When rhombohedral K4CdP2 (R-3m, #166) is calculated with DFT (PBE) (remark: doubtful), the static dielectric constant is 8.7. We ran DFT-LDA on WZ aluminum arsenide and found that its static dielectric constant is 11.5. As measured, AlAs (F-43m) has a static permittivity of 10.06 (300 K). We ran DFT (PBE) on cubic silicon nitride and found that its static dielectric constant is 12.8. Measurements on Si3N4 (phase not stated) find a static permittivity of 7.4. We ran DFT (PBE) on trigonal Zn2SSe (P3m1, #156) (-3% (0001) biaxial strain) and found that its static dielectric constant is 9.5. We ran DFT (PBEsol) on GaAlN2 (R-3m) (at 3 GPa) and found that its static dielectric constant is 28.1. When rhombohedral NaAgClBr (R3m, #160) (+1.5% (0001) biaxial strain, out-of-plane dimension fixed) is calculated with DFT (PBEsol), the static dielectric constant is 10.2. We ran DFT (PBEsol) on rock-salt NaBr (Fm-3m) (-2.4% biaxial strain in the (001) plane) and found that its static dielectric constant is 6.2. Measurements on unstrained NaBr (NaCl structure, Fm-3m) find a static permittivity of 5.99. We ran r2SCAN meta-GGA on CrPb2O5 (C2/m) (-0.8% uniaxial strain along [100]) and found that its static dielectric constant is 24.3. When trigonal CdZnS2 (P3m1, #156) (uniaxially strained by +2% along [0001], zero transverse strain) is calculated with DFT (PBEsol) (remark: doubtful), the static dielectric constant is 9.7. When rhombohedral MoW3S8 (R3m, #160) (-1.5% (0001) biaxial strain) is calculated with PBE+D3(BJ), the static dielectric constant is 12.0. We ran DFT (PBE) on defect chalcopyrite CdGa2Se4 (I-4) and found that its static dielectric constant is 11.1. When CdGa2Se4 (I-4) is measured, the static permittivity is 8.2 (along c). When wurtzite cadmium sulfide (P63mc, #186) (uniaxially strained by -2.4% along [11-20], zero transverse strain) is calculated with DFT (PBEsol) (remark: doubtful), the static dielectric constant is 9.3. Measurements on unstrained CdS (P63mc) find a static permittivity of 9.53 (compressional-mode transducer orientation).